Calculated properties

formula; case; theory; remark; result
Cl-covered Si(001)-2×1, with one P atom just under the site; "reaction GeH4(g) + Cl* → H* + GeH3Cl(g) (exchange with a surface group; the two bonds swap partners) at a surface Si atom, 2.36 nm² cell"; HSE06-D3(BJ)//r2SCAN+rVV10; "not checked against measurements; a lower path may exist; includes a rearrangement after desorption; its electronic state is in doubt"; energetic span of the reaction path, desorption included (largest rise from any state to a later one) 1.64 eV
chlorine-covered silicon (001) 2×1 surface; "reaction SiH4(g) + Cl* → H* + SiH3Cl(g) (exchange with a surface group; the two bonds swap partners) at a surface Ge atom next to Si, 2.36 nm² cell"; rev-vdW-DF2//r2SCAN+rVV10; "not checked against measurements; includes a rearrangement after desorption; other bonds change too"; energetic span of the reaction path, desorption included (largest rise from any state to a later one) 1.27 eV
Ru(0001) + 1.0 F nm⁻² (terrace); etch step *RuF4 + *F → RuF5(g) (the Ru is an adatom, and takes F from the terrace), 1.01 nm² cell; r2SCAN+rVV10; "not checked against measurements; other bonds change too; the open-shell product is less sure"; effective barrier including desorption, defined as the largest rise from any state to a later state 5.24 eV
hydroxylated (101) surface of α-cristobalite SiO₂, 4.9 OH nm⁻², all single silanols; "reaction O-SiMe2(NMe2)* + OH → O-SiMe(NMe2)(CH2)* + H2O (hydrogen abstraction by a radical; following O-H* + SiMe2(NMe2)2 → O-SiMe2(NMe2)* + HNMe2; the grafted Si is bonded to one O of the surface), 1.63 nm² cell"; rev-vdW-DF2//r2SCAN+rVV10; "not checked against measurements; no saddle was found"; energetic span of the reaction path, desorption included (largest rise from any state to a later one) 0.15 eV